Calculated properties

r2SCAN+D3(BJ) gives the BaPdCl4(010) surface (Pbcn, orthorhombic) (t_film = 6.2 Å) an electron affinity (EA) of 4.22 eV.
DFT (r2SCAN) predicts that the Ca2CdSbBi(100) surface (Cmc2_1, orthorhombic) (t_film = 7.0 Å) has an electron affinity (EA) of 3.67 eV.
hybrid DFT (HSE06) predicts that a sheet of ZrSe2I2 has an electron affinity (EA) of 4.21 eV.
DFT (r2SCAN) predicts that the InCu3O2(110) surface (Cmce, orthorhombic) (t_film = 9.2 Å) has an electron affinity (EA) of 3.89 eV.
hybrid DFT (HSE06) gives the ordered Mg0.2Cd0.8O(100) surface (I-4, tetragonal) (t_film = 3.9 Å) an electron affinity (EA) of 4.55 eV.
DFT (r2SCAN) gives the Mg2Cd3Se2Te3(100) surface (I-4m2, tetragonal) (t_film = 8.9 Å) an electron affinity (EA) of 3.84 eV.
HISS predicts that a neutral tellurium antisite on the gallium site (next to 1 In, 1 Se and 2 Te) in a sheet of In6Ga2TeSe7 (calculated in a cell of 32 atoms) has an electron affinity (EA) of 4.72 eV.
rMS-RPBEl predicts that the NaAuSe2(010) surface (P2_1/c, monoclinic) (t_film = 12.5 Å) has an electron affinity (EA) of 4.52 eV.
DFT (PBEsol) gives the B5As3Sb2(100) surface (C2, monoclinic) (t_film = 7.8 Å) an electron affinity (EA) of 4.86 eV.
DFT (r2SCAN) gives the Mg2NiO3(11-20) surface (P-3m1, trigonal) (t_film = 6.0 Å) an electron affinity (EA) of 3.37 eV.
hybrid DFT (HSE06) predicts that the (010) surface of In3GaP3Sb (Amm2) (8.4 Å film) has an electron affinity (EA) of 4.00 eV.
HISS predicts that the LaSeO3F(001) surface (P2_1/m, monoclinic) (t_film = 20.1 Å) has an electron affinity (EA) of 0.78 eV.
HSEsol gives the (101) surface of Al2TeSe4 (I4/m) (9.7 Å film) an electron affinity (EA) of 3.99 eV.
GAM predicts that the (010) surface of CuHgSI (Pna21) (12.5 Å film) has an electron affinity (EA) of 4.16 eV.
hybrid DFT (HSE06) predicts that the NaTl2CrCl6(10-10) surface (P-3m1, trigonal) (t_film = 17.9 Å) has an electron affinity (EA) of 3.54 eV.
rev-vdW-DF2 gives hafnium-site titanium in a sheet of hafnium disulfide (HfS2) (11.1% Ti doping) an electron affinity (EA) of 5.66 eV.
AM05 gives the (11-20) surface of MgHg2Zn2Te5 (R3m) (4.5 Å film) an electron affinity (EA) of 3.13 eV.
hybrid DFT (HSE06) gives the ordered SrSe0.8Te0.2(100) surface (I4/m, tetragonal) (t_film = 14.9 Å) an electron affinity (EA) of 2.06 eV.
DFT (PBEsol) predicts that the ordered Sn0.5Ge0.25Si0.25(110) surface (I-42d, tetragonal) (hydrogen-terminated film, 6.4 Å thick) has an electron affinity (EA) of 3.51 eV.
DFT (r2SCAN) gives a two-dimensional structure of Mg2MnI6 (P-31m, trigonal) (1-layer) an electron affinity (EA) of 3.42 eV.
DFT (r2SCAN) predicts that the Y4N2Te3(010) surface (C2/m, monoclinic) (t_film = 8.1 Å) has an electron affinity (EA) of 2.88 eV.
DFT (LDA) gives a two-dimensional structure of ZnS2C2O6F6 (R-3, rhombohedral) (2L) an electron affinity (EA) of 2.18 eV.
HSE12+SOC predicts that a sheet of Pb4O2SBr2 (C2/m) (2 layers) has an electron affinity (EA) of 3.56 eV.
DFT (LDA) predicts that a neutral sulfur antisite on the tin site in a sheet of ZrSnS4 (calculated in a cell of 36 atoms) (remark: doubtful) has an electron affinity (EA) of 5.71 eV.